Calculated properties

According to r2SCAN, intermetallic ScHfCu in P4/nmm has a spontaneous magnetization of 0.17 T and a P(EF) of -18 %. According to r2SCAN+U, LiCuMnO4 in Imma has a spontaneous magnetization of 0.17 T. At the r2SCAN level, intermetallic Ti₅Fe₄Al in P4/mmm shows a spontaneous magnetization of 0.15 T and a P(EF) of 3 %. At the r2SCAN+U level, MnGaTeO6 in C2/c shows a spontaneous magnetization of 0.49 T. At the r2SCAN+rVV10 level, PuK₂O₂Cl₄ in C2/m shows a spontaneous magnetization of 0.11 T. According to r2SCAN+rVV10, potassium protactinium plutonium selenide (K₃PaPu₂Se₆) in C2/m has a spontaneous magnetization of 0.39 T and a P(EF) of 100 %. At the r2SCAN level, KCa(CO3)2 in C2/c shows a spontaneous magnetization of 0.085 T and a P(EF) of -100 %. According to r2SCAN+rVV10, intermetallic Ca₃LaNi₂ in C2/m has a spontaneous magnetization of 0.001 T and a P(EF) of 5 %. At the r2SCAN level, BaNiAs in P63/mmc shows a spontaneous magnetization of 0.031 T and a P(EF) of -40 %. According to r2SCAN, VNi₃Se₃S in R3m has a spontaneous magnetization of 0.22 T and a P(EF) of -65 %. At the r2SCAN+U level, RaFeTeO6 in P312 shows a spontaneous magnetization of 0.33 T. At the r2SCAN+U level, cobalt chromium titanium oxide (CoCr₂TiO₆) in R3 shows a spontaneous magnetization of 0.35 T.